{"compound": "InGa4N2As3", "space_group": "R3m", "system": "+2.4% uniaxial strain along [11-20]", "method": "PET-MAD-S 1.6 (machine-learned potential)", "energy difference ΔE with respect to the unstrained lattice [meV per atom]": 2.548, "uniaxial stress σ (positive in tension) [GPa]": 1.872}